- interstitial O near the SiO₂/GaN interfaces on both polar faces, 0.8 Å into the amorphous SiO2 from interface 1, the Ga face, (0001), of GaN against SiO2, bonded to 2 Ga + 1 Si at charge +1, bonded to 1 Ga + 1 Si at charge -2: HSE06 (remark: one site in one model; a metastable level; the defect moves or rebonds away from this site; this method missed its lab check; includes rebonding) E_T,vert(-1→-2) − E_V(GaN) 3.42 eV, E_rel (q: -1 → -2, after the vertical transition) 1.50 eV, E_T,vert(-2→-1) − E_V(GaN) 0.75 eV, E_rel (q: -2 → -1, after the vertical transition) 1.18 eV, ΔQ between the relaxed geometries of charge states -1 and -2 14.6 amu^½ Å